Zn2PBr in R3m, #160, two-dimensional structure, 3 layers thick; hybrid DFT (HSE06) (remark: doubtful: the run may have ended in a false, metastable or unconverged electronic or spin state); E_vac − E_CBM: 3.8 eV
Cd2MgSeTe2 in P3m1, #156, (11-20) surface, 6.7-Å-thick slab; DFT-PBEsol; E_vac − E_CBM: 3.7 eV
R-niobium pentoxide, (110) surface, 3.7-Å-thick slab; DFT (r2SCAN); E_vac − E_CBM: 4.1 eV; vs measured: Nb2O5 (phase not stated): electron affinity 4.25 eV (from conduction band minimum versus vacuum)
PtK2C2, slab cut parallel to the (11-20) plane, slab thickness of about 10 Å, indexed in the ordered cell, K atoms nearest the surface replaced with Rb; TPSS; E_vac − E_CBM: 1.1 eV
tin disulfide in Pa-3, #205, (110) surface, 4.5-Å-thick slab; hybrid DFT (HSE06); E_vac − E_CBM: 4.1 eV; vs measured: SnS2 (P-3m1): electron affinity 4.16 eV (single crystal, 300 K, slight surface contamination, possible band bending, XPS and IPES)
CdCaF4 in Pmmn, #59, (100) surface, 3.9-Å-thick slab; PBEsol+D3; E_vac − E_CBM: 3.0 eV
GaInPAs in Pmn21, #31, (100) surface, 8.3-Å-thick slab; DFT-PBE; E_vac − E_CBM: 3.9 eV
AlGa2AsSb2 in P3m1, #156, (11-20) surface, 4.3-Å-thick slab; DFT-PBE; E_vac − E_CBM: 3.8 eV